At the PBEsol level, half-Heusler TiNiGe [F-43m] shows a heat of formation of -0.75 eV atom⁻¹. At the HSE06 level, Pt5Zn3 [Cmmm] shows a heat of formation of -0.58 eV atom⁻¹. According to HSE06, Sc4Rh2AuCu [R-3m] (remark: doubtful: it includes the strain energy of another functional's geometry) has a heat of formation of -0.87 eV atom⁻¹. At the MACE-MPA-0 (machine-learned potential) level, PrAlH6 [R-3m] shows a heat of formation of -0.37 eV atom⁻¹. According to PET-OMat-S+D3(BJ) (machine-learned potential), Bi4Sb2Se4S2Te3 [P-1] has a heat of formation of -0.28 eV atom⁻¹. According to r2SCAN+SOC, Ga2AlN2P [P63mc] has a heat of formation of -0.64 eV atom⁻¹. According to MS0, KRh2As2 [I4/mmm] (remark: doubtful: it includes the strain energy of another functional's geometry) has a heat of formation of -0.68 eV atom⁻¹. According to PBEsol, Zr4C2NO [Cmmm] has a heat of formation of -1.68 eV atom⁻¹. According to PBEsol, stannite Cu2HgSiTe4 [I-42m] has a heat of formation of -0.06 eV atom⁻¹. At the PBEsol level, La6NbO12 [R-3] shows a heat of formation of -3.28 eV atom⁻¹. At the HSE06 level, AuAg4 [I4/mmm] (remark: doubtful: it includes the strain energy of another functional's geometry) shows a heat of formation of -0.02 eV atom⁻¹. According to PBEsol, chalcopyrite AgTlS2 has a heat of formation of -0.15 eV atom⁻¹.